According to DFT-r2SCAN, the (101) surface of ScNiAlN in P4/nmm (9.4 Å film) has a nearest-neighbor distance averaged over all atoms of 2.057 Å, a geometric slab thickness excluding atomic radii of 8.221 Å and a closest atom–atom distance of 1.842 Å.